Calculations on Cu₂SSe₂Sn (space group Cc) with r²SCAN yield a cohesive energy of 3.53 eV atom⁻¹ and a density of states at the Fermi energy of 0.014 per eV per atom.